Calculated properties

At the PBEsol on HSE06 bands + SOC level, 2H-molybdenum ditelluride (P6₃/mmc) (-0.5% uniaxial deformation along [0001]) shows an average electron mobility perpendicular to the stress at 300 K of 147.7 cm²/(V s), a directionally averaged hole mobility at 300 K of 84.34 cm²/(V s), a μ_h along the stress axis at 300 K of 51.18 cm²/(V s) and a μ_p (⊥ stress, avg., 300 K) of 100.9 cm²/(V s).